Calculated properties

Calculations on Ir on As's site in monoclinic As2Se3 (space group P21/c) (on the 4e site with 3 Se neighbours at a mean 2.43 Å, with the pure elements as reservoirs) with DFT-HSE06 (remark: a lower state may be missing; a hybrid suits this metal reservoir poorly; not checked against measurements) yield a formation energy with Fermi level at valence band top (charge -3) of 5.77 eV. Calculations on interstitial Li in MgAl2O4 spinel (space group Fd-3m) (in the growth that favours it most, with chemical potentials relative to the elements of -0.65 eV for Li) with r2SCAN with HSE06 band edges (remark: a lower state may be missing; not checked against measurements) yield a formation energy with Fermi level at valence band top (charge +1) of -2.58 eV and a formation energy with Fermi level in mid gap of 1.01 eV.